| Formula | Symmetry | experiment | Theory | Result |
|---|---|---|---|---|
| Ru2CoPtSi8 | P2/m | - | DFT-LDA | density 6.578 g/cm³; mean distance to the nearest neighbour 2.342 Å; lattice constant a 6.906 Å; lattice constant b 3.813 Å; lattice constant c 6.987 Å; β of the conventional cell 110.9 ° |
| orthorhombic aluminum orthotantalate | Cmc2₁, No. 36 | AlTaO4 (alumotantite, Pbcn): density 7.47 g/cm³ | DFT (PBEsol) | density 6.346 g/cm³; mean distance to the nearest neighbour 1.841 Å; lattice constant a 3.625 Å; lattice constant b 15.93 Å; lattice constant c 4.928 Å; mean distance from the Al site to its 7 nearest neighbours 2.216 Å |
| wurtzite InN | P63mc | density 6.81 g/cm³ (298 K), a = 3.533, c = 5.693 Å (hexagonal) | DFT (PBEsol) | density 6.889 g/cm³; mean distance to the nearest neighbour 2.159 Å; lattice constant a 3.541 Å; lattice constant c 5.721 Å; mean distance from the In site to its 4 nearest neighbours 2.161 Å |
| SrZrSe3 | P63/mmc | - | DFT (r2SCAN) | density 4.941 g/cm³; mean distance to the nearest neighbour 2.851 Å; lattice constant a 7.095 Å; lattice constant c 6.410 Å; mean distance from the Sr site to its 12 nearest neighbours 3.651 Å |